c-boron monoarsenide, (110) surface, 6.8-Å-thick slab by GGA-PBE => ionization energy 5.16 eV
monoclinic O8Sn3V2 in C2, two-dimensional structure, number of layers: 2 by rev-vdW-DF2 => ionization energy 5.81 eV
SnGeTe2 in Cm, (010) surface, 4.3 Å film by DFT-LDA => ionization energy 4.52 eV
β-trisilicon tetranitride, (0001) surface, 7.3-Å-thick slab by HSE => ionization energy 6.62 eV
CdCl2-type cobaltous chloride, two-dimensional structure, number of layers: 4 by rVV10 => ionization energy 6.59 eV
tetragonal CdIn2Se4 (cadmium indium selenide) in I-42m, (101) surface, 15.9-Å-thick slab by GGA-PBEsol => ionization energy 5.78 eV
orthorhombic MgO3Sn2 in Cmme, two-dimensional structure, 1-layer slab by r2SCAN+D3(BJ) => ionization energy 5.08 eV
tetragonal strontium acetylide, (110) surface, 5.8-Å-thick slab by HSE06@PBE => ionization energy 5.54 eV
monoclinic Sn3Te2 in P21/m, (010) surface, 4.0-Å-thick slab by GGA-PBE => ionization energy 4.63 eV
hexagonal ordered Mg0.5Zn0.5Se in P63mc, (10-10) surface, 7.2-Å-thick slab by DFT-LDA => ionization energy 6.10 eV
monoclinic AgKS4Sb2 in C2, (100) surface, 6.8-Å-thick slab by GGA-PBEsol => ionization energy 4.81 eV
1T-hafnium(IV) selenide in P-3m1, two-dimensional structure, number of layers: 2 by DFT-LDA => ionization energy 5.56 eV
rhombohedral ordered Ca0.5Sr0.5F2 in R-3m, (11-20) surface, 7.9-Å-thick slab by RPBE+D3 => ionization energy 6.50 eV
zinc-blende cadmium monosulfide, (110) surface, 6.2-Å-thick slab by PW91 => ionization energy 5.89 eV; vs experiment: CdS (phase not stated): ionisation energy = 6.7 eV (single crystal, (110) face, 1x1 surface)
monoclinic zirconium(IV) oxide, (010) surface, 10.4-Å-thick slab by DFT-LDA => ionization energy 3.83 eV
monoclinic S2Se4Sn3 in Cm, two-dimensional structure, number of layers: 2 by r²SCAN (remark: doubtful) => ionization energy 6.18 eV